Computed values

crystal	case	theory	remark	result
the second transition state in the aqueous oxidation of the Si-H bond of SiH2(NH2)-H (a cluster model of hydrogen-rich nitride or polysilazane) by peracetic acid	3 further explicit waters, etchant at 1 mol/L, multistep oxidation; at this point: H-O forms, Si-H breaks and O-O breaks	B3LYP-D4/C-PCM	-	Si-H distance (bond to the leaving group) 1.591 Å; magnitude of the imaginary frequency 624 cm-1
indium zinc oxide (amorphous, 1 In per 1 Zn)	In atom (neighbours O at 2.05, 2.11, 2.12, 2.22 and 2.41 Å; nearest metal Zn at 3.01 Å; 2.38 Å from the defect) at interstitial H (charge +1; as a hydroxyl; nearest metals In at 2.4 Å, Zn at 2.4 Å, In at 2.7 Å, Zn at 2.7 Å and In at 2.7 Å)	HSE06 on r2SCAN geometries	such values missed their lab check, which had only other elements; a learned potential made the glass	quadrupole coupling C_Q of ¹¹⁵In -282 MHz; field-gradient asymmetry η 0.74